{"formula": "trigonal ScInAlN₃", "sg": "P3m1, No. 156", "xc": "GGA-PBEsol", "remark": "without LO-TO splitting", "highest phonon wavenumber at q = 0 (without LO–TO splitting) [1/cm]": 662}
{"formula": "monoclinic Ga₂Al₂TeSe₅", "sg": "Cm, No. 8", "xc": "r2SCAN+D4", "remark": "doubtful: it includes the strain energy of another functional's geometry", "formation energy per atom [eV atom⁻¹]": -0.74}
{"formula": "orthorhombic Ti₃Ru", "sg": "Immm, No. 71", "xc": "r²SCAN", "lattice parameter a [angstrom]": 3.099, "b [angstrom]": 4.483, "unit cell dimension c [angstrom]": 9.025, "calculated density [g/cm3]": 6.482, "mean nearest-neighbour distance [angstrom]": 2.613}
{"formula": "Li2SnI4", "sg": "C2/m", "xc": "GGA-PBEsol", "average electron effective mass [m_0]": 0.33}
{"formula": "cubic perovskite AgZnF₃", "case": "keeping the KZnF₃ lattice", "xc": "DD-RSH-CAM", "theoretical direct band gap [eV]": 7.645}
{"formula": "trigonal Ga₃Al₃TeSe₂S₃", "sg": "P31m, No. 157", "case": "-1% equibiaxial strain in (0001)", "xc": "r2SCAN+D3(BJ)", "strain perpendicular to the (0001) plane [%]": 0.707}
{"formula": "tetragonal NaGaPbO₄", "sg": "I4̄, No. 82", "xc": "DFT-LDA", "remark": "doubtful: it includes the strain energy of another functional's geometry", "formation energy per atom [eV atom⁻¹]": -1.52}
{"formula": "hexagonal PtAu", "sg": "P6₃/mmc, No. 194", "xc": "MS2", "V/N [Å³/atom]": 15.8}